DFT results

[rev-vdW-DF2] reaction Hf(CH2)(CH3)Cp2* → Hf(CH3)Cp2* + CH2* on Hf/N-terminated HfN(100): Hf-C bond length in the transition state (breaking bond) = 3.37 angstrom, magnitude of the imaginary frequency at the transition state in the rigid-slab approximation = 34 cm⁻¹, net charge on the adsorbate at the saddle point (Bader partitioning) = -1.20 e, zero-point energy correction to the forward activation energy = -0.03 eV
[rev-vdW-DF2] the reaction Hf(CH3)2Cp2* → Hf(CH3)Cp2* + CH3* on Si-terminated HfSi(210) (axes b < c < a) (remark: the barrier may be too low, as DFT didn't follow the whole path): Hf-C bond length in the transition state (breaking bond) = 3.19 angstrom, magnitude of the imaginary frequency at the transition state in the rigid-slab approximation = 104 cm⁻¹, net charge on the adsorbate at the saddle point (Bader partitioning) = -0.25 e, zero-point energy correction to the forward activation energy = -0.01 eV